Simulation summary

[r2SCAN+U] Co2CrO5 (C2/c): C44 = 136 GPa, C55 = 156 GPa, C66 = 146 GPa, C15 = 67.4 GPa, C25 = -7.7 GPa, C35 = -21.3 GPa
[r2SCAN+U] Na2Ce(CO3)(PO4) (P21/m): Bader partial charge averaged over Na sites = 0.91 e, Bader partial charge averaged over Ce sites = 2.22 e, Bader partial charge averaged over C sites = 2.36 e, Bader partial charge averaged over P sites = 3.85 e, Bader partial charge averaged over O sites = -1.46 e